rev-vdW-DF2 run on rutile TiO2, clean (110) surface, ordered monolayer of the sulfonic acid C4H10O3S (R-SO3H → RSO3* + H*, R = butyl, H* on a surface anion), 5.23 molecules/nm², 2 per cell (remark: this kind of calculation missed its lab check; sensitive to the slab's thickness; not every molecule is bonded to the surface; protons moved, so the layer isn't quite the equation's product) finished: monolayer thickness (from the uncoated surface's top atom to the molecules', not counting H) = 7.3 Å
rev-vdW-DF2 run on clean aluminum (111) surface, ordered monolayer of the thiol C7H8S (R-SH → RS* + ½ H2, R = benzyl), 4.15 molecules/nm², 2 per cell (remark: this kind of calculation missed its lab check) finished: monolayer thickness (from the uncoated surface's top atom to the molecules', not counting H) = 7.2 Å
rev-vdW-DF2 run on clean rhodium (111) surface, ordered monolayer of the carboxylic acid C12H25NO2 (R-COOH → RCOO* + ½ H2, R = 11-aminoundecyl), 4.02 molecules/nm², 1 per cell (remark: this kind of calculation missed its lab check) finished: monolayer thickness (from the uncoated surface's top atom to the molecules', not counting H) = 13.6 Å
rev-vdW-DF2 run on pristine (001) facet of monoclinic-phase ZrO2, ordered monolayer of the alcohol C4H10O (R-OH → RO* + H*, R = butyl, H* on a surface anion), 3.73 molecules/nm², 1 per cell (remark: this kind of calculation missed its lab check) finished: monolayer thickness (from the uncoated surface's top atom to the molecules', not counting H) = 3.6 Å
rev-vdW-DF2 run on bare monoclinic WO3(001), ordered monolayer of the phosphonic acid C11H26NO3P (R-PO(OH)2 → RPO3H* + H*, R = 11-aminoundecyl, H* on a surface anion), 3.69 molecules per nm², 2 per cell (remark: this kind of calculation missed its lab check; protons moved, so the layer isn't quite the equation's product) finished: monolayer thickness (from the uncoated surface's top atom to the molecules', not counting H) = 11.3 Å
rev-vdW-DF2 run on bare TiN(100) surface, ordered monolayer of the thiol C7H8S (R-SH → RS* + ½ H2, R = benzyl), 4.48 molecules/nm², 2 per cell (remark: this kind of calculation missed its lab check) finished: monolayer thickness (from the uncoated surface's top atom to the molecules', not counting H) = 7.1 Å
rev-vdW-DF2 run on adsorbate-free hexagonal-phase La2O3(0001), ordered monolayer of the thiol C4H10S (R-SH → RS* + H*, R = butyl, H* on a surface anion), 2.99 molecules/nm², 2 per cell (remark: this kind of calculation missed its lab check; includes a rearrangement of the surface) finished: monolayer thickness (from the uncoated surface's top atom to the molecules', not counting H) = 4.4 Å
rev-vdW-DF2 run on bare AlN(10-10) surface, ordered monolayer of the alcohol C8H18O (R-OH → RO* + H*, R = octyl, H* on a surface anion), 3.24 molecules/nm², 1 per cell (remark: this kind of calculation missed its lab check) finished: monolayer thickness (from the uncoated surface's top atom to the molecules', not counting H) = 7.5 Å